{"compound": "LaAgAlIn", "space_group": "F-43m, No. 216", "method": "vdW-DF3-opt2", "formation energy [eV per atom]": -0.31}